First-principles data

Crystal & Space group & Method & Mixing energy relative to SrS and SrTe in the Fm-3m structure [meV/atom] \\
\hline
Sr2TeS & P4/mmm & RPA@r²SCAN & 109.6 \\